DFT results

Rb3TlO3 (space group C2/m) | DFT (PBE) | volume 24.0 Å³ per atom
GaFeS3 (space group Cmc21) | hybrid DFT (HSE06) | calculated band gap 2.33 eV
Fe4Li7S8 (space group Cm) | DFT (r2SCAN) | largest atomic moment 3.36 μB | magnetisation 0.03 T | lead of parallel spins over the best other order -95 meV per magnetic atom
YBiS3 (space group Pnma) | r2SCAN+D4 | net moment 0.00 μB per atom
VF2 (space group P-31m) | r2SCAN+rVV10 | energy of formation -3.04 eV per atom
IrOsGd (space group Imma) | DFT (r2SCAN) | bulk modulus 210 GPa
Sn3Zn2CuLa3 (space group P-62m) | DFT (r2SCAN) | net moment 0.10 μB per atom
Hf2BiLiO6 (space group Pmc21) | DFT (r2SCAN) | energy of formation -2.90 eV per atom
V3O7 (space group P63/m), kelvin: 600 | PBEsol+DMFT on the frontier bands at 600 K, paramagnetic | paramagnet's gap by DMFT on the frontier bands 0.0 eV | mass enhancement by DMFT on the frontier bands 1.4 | electronic heat capacity coefficient γ by DMFT on the frontier bands, per formula unit 17.0 mJ/(mol K²) | paramagnet's lasting local moment along one axis by DMFT on the frontier bands 0.2 μB | instantaneous local moment along one axis by DMFT on the frontier bands 0.58 μB
PtRhV4B4 (space group Pmmm) | DFT (r2SCAN) | net moment 0.00 μB per atom
AcB2Cl (space group I4/mmm) | r2SCAN+rVV10 | volume 18.1 Å³ per atom
Ni2CdO4 (space group I41/a) | r2SCAN+U | largest atomic moment 1.01 μB | magnetisation 0.30 T | lead of parallel spins over the best other order 6.3 meV per magnetic atom